Computed values

When TaOs2 in I4_1/amd is calculated with DFT (r2SCAN), the shear modulus is 142 GPa and the Young's modulus (Y) is 373 GPa.